- aluminum nitride, manganese incorporated on the aluminum sublattice, charge 0, spin 2, about C3v symmetry, nucleus: N with 1 Mn at 1.91 Å and 3 Al at 1.91 Å, 1.91 Å from the atom with the most spin: HSE06 ¹⁴N HFC principal value Aii (lowest in magnitude) -1.49 MHz, intermediate-magnitude principal value of the ¹⁴N hyperfine tensor -1.49 MHz, ¹⁴N HFC tensor principal value of greatest magnitude -7.12 MHz, core spin-polarisation contribution to the ¹⁴N Fermi contact term 1.24 MHz